Calculated properties

- La,Sc-codoped polar orthorhombic (Pca2_1) ZrO2 with La on 3.12% and Sc on 3.12% of the cation sites and compensating vacancies on 1.56% of the O sites, σ = 0, Zr30LaScO63 SQS (one configuration), monodomain, direction 1 = longest axis, direction 3 = +P defined from the fluorite structure: r²SCAN+rVV10 clamped-ion contribution to the piezoelectric constant e33 0.61 C m⁻², internal-relaxation part of the piezoelectric stress coefficient e33 -2.26 C m⁻², clamped-ion elastic stiffness C33 411 GPa
- HfO2 in the polar orthorhombic Pca2_1 structure with Se substituted on 1.56% of the anion sites, mechanically free, Hf32O63Se cell, monodomain, long axis as 1, polarization as 3, sign of P taken from the fluorite reference: r²SCAN+rVV10 clamped-ion contribution to the piezoelectric constant e33 0.59 C m⁻², internal-relaxation part of the piezoelectric stress coefficient e33 -2.04 C m⁻², clamped-ion elastic stiffness C33 441 GPa